Calculated properties

amorphous oxide of In and Ga in the atomic ratio 3:1, In atom (bonded to 6 O at 2.12 to 2.34 Å), defect-free, quenched sample 4
functional: r2SCAN with semicore states
remark: such values missed their lab check, which had only other elements; a learned potential made the glass
¹¹⁵In quadrupolar coupling constant C_Q: 190 MHz

amorphous form of In$_{2}$O$_{3}$, In atom (bonded to 6 O; to 5 O without the defect; 3.29 Å from the defect) at interstitial H (charge -1; as a hydroxyl; nearest metals In at 2.6 Å, In at 2.7 Å, In at 2.7 Å, In at 2.8 Å and In at 2.9 Å)
functional: r2SCAN
remark: such values missed their lab check, which had only other elements; a learned potential made the glass; it may ionize in a larger cell; metals trap two of the electrons, and in HSE06 such forms are almost never as stable as charge +1
¹¹⁵In quadrupolar coupling constant C_Q: -77 MHz
asymmetry parameter η of the electric field gradient tensor: 0.55

amorphous phase of InGaZnO$_{4}$ (270 K/ps quench), In atom (bonded to 5 O; to 6 O without the defect; 2.54 Å from the defect) at an O vacancy holding one H (charge +1; as H on metal; the missing O was bonded to 2 In and 2 Ga; nearest metals Ga at 1.8 Å, In at 2.1 Å, Ga at 2.3 Å, In at 2.5 Å and In at 3.6 Å)
functional: HSE06 on r2SCAN geometries
remark: such values missed their lab check, which had only other elements; a learned potential made the glass
¹¹⁵In quadrupolar coupling constant C_Q: -195 MHz

amorphous In-Ga-Zn-O (In:Ga:Zn = 2:1:1), In atom (with a share of the trapped electrons; neighbours O at 2.04, 2.08, 2.20 and 2.22 Å; nearest metal Zn at 2.64 Å; 2.11 Å from the defect) at an O vacancy (charge 0; the missing O was bonded to 3 In and 1 Zn; nearest metals Zn at 1.7 Å, In at 2.1 Å, In at 2.1 Å, In at 2.6 Å and In at 3.5 Å)
functional: HSE06 on r2SCAN geometries
remark: such values missed their lab check, which had only other elements; a learned potential made the glass
¹¹⁵In quadrupolar coupling constant C_Q: 217 MHz
asymmetry parameter η of the electric field gradient tensor: 0.19

amorphous oxide of In and Zn in the atomic ratio 1:1, In atom (bonded to 5 O; 3.76 Å from the defect) at an O vacancy holding two H (charge 0; as two H on metals; the missing O was bonded to 4 In; nearest metals In at 2.1 Å, In at 2.1 Å, In at 2.3 Å, In at 2.5 Å and In at 3.5 Å)
functional: r2SCAN
remark: such values missed their lab check, which had only other elements; a learned potential made the glass; includes a lasting rearrangement of the glass
¹¹⁵In quadrupolar coupling constant C_Q: -395 MHz
asymmetry parameter η of the electric field gradient tensor: 0.71

amorphous oxide of In and Zn in the atomic ratio 5:1, In atom (with a share of the trapped electrons; neighbours O at 2.08, 2.20, 2.21 and 2.28 Å; nearest metal Zn at 2.98 Å; 2.12 Å from the defect) at an O vacancy (charge 0; the missing O was bonded to 4 In; nearest metals In at 2.0 Å, In at 2.1 Å, In at 2.3 Å, In at 2.4 Å and In at 3.5 Å)
functional: LAK on r2SCAN geometries
remark: such values missed their lab check, which had only other elements; a learned potential made the glass; it may ionize in a larger cell
¹¹⁵In quadrupolar coupling constant C_Q: -157 MHz
asymmetry parameter η of the electric field gradient tensor: 0.54

amorphous In-Ga-Zn-O (In:Ga:Zn = 3:1:1), In atom (bonded to 5 O; to 6 O without the defect; 3.64 Å from the defect) at an O vacancy holding one H (charge -1; as H on metal; the missing O was bonded to 3 In; nearest metals In at 1.8 Å, In at 2.0 Å, In at 2.5 Å, Zn at 2.6 Å and In at 3.6 Å)
functional: r2SCAN
remark: such values missed their lab check, which had only other elements; a learned potential made the glass; metals trap two of the electrons, and in HSE06 such forms are almost never as stable as charge +1
¹¹⁵In quadrupolar coupling constant C_Q: -354 MHz
asymmetry parameter η of the electric field gradient tensor: 0.37

amorphous In-Ga-Zn-O (In:Ga:Zn = 5:1:6), In atom (bonded to 5 O at 2.06 to 2.24 Å), defect-free, quenched sample 2
functional: HSE06 on r2SCAN geometries
remark: such values missed their lab check, which had only other elements; a learned potential made the glass
¹¹⁵In quadrupolar coupling constant C_Q: -262 MHz

amorphous In-Ga-Zn oxide (In:Ga:Zn = 2:2:1), In atom (bonded to 6 O at 2.06 to 2.43 Å), defect-free, quenched sample 6
functional: r2SCAN
remark: such values missed their lab check, which had only other elements; a learned potential made the glass
¹¹⁵In quadrupolar coupling constant C_Q: -276 MHz
asymmetry parameter η of the electric field gradient tensor: 0.47

amorphous In-Ga-Zn-O (In:Ga:Zn = 4:1:1), In atom (bonded to 6 O; 2.62 Å from the defect) at interstitial H (charge -1; as a hydroxyl; nearest metals Zn at 2.3 Å, In at 2.5 Å, In at 2.6 Å, In at 2.6 Å and In at 2.8 Å)
functional: r2SCAN
remark: such values missed their lab check, which had only other elements; a learned potential made the glass; it may ionize in a larger cell; metals trap two of the electrons, and in HSE06 such forms are almost never as stable as charge +1; the sign means little, as η is near 1
¹¹⁵In quadrupolar coupling constant C_Q: -119 MHz
asymmetry parameter η of the electric field gradient tensor: 0.93

amorphous oxide of In and Ga in the atomic ratio 1:5, In atom (bonded to 5 O; to 6 O without the defect; 3.16 Å from the defect) at an O vacancy holding two H (charge +2; as one H on metal and a hydroxyl; the missing O was bonded to 1 In and 3 Ga; nearest metals Ga at 1.9 Å, Ga at 2.2 Å, Ga at 2.3 Å, In at 2.5 Å and Ga at 3.6 Å)
functional: r2SCAN
remark: such values missed their lab check, which had only other elements; a learned potential made the glass
¹¹⁵In quadrupolar coupling constant C_Q: 314 MHz
asymmetry parameter η of the electric field gradient tensor: 0.21

amorphous In-Ga-Zn-O (In:Ga:Zn = 1:1:2), In atom (bonded to 5 O; to 6 O without the defect; 2.78 Å from the defect) at an O vacancy holding two H (charge +2; as one H on metal and a hydroxyl; the missing O was bonded to 3 In and 1 Zn; nearest metals Zn at 1.9 Å, In at 2.0 Å, In at 2.3 Å, In at 2.9 Å and Zn at 3.7 Å)
functional: r2SCAN
remark: such values missed their lab check, which had only other elements; a learned potential made the glass
¹¹⁵In quadrupolar coupling constant C_Q: -124 MHz
asymmetry parameter η of the electric field gradient tensor: 0.61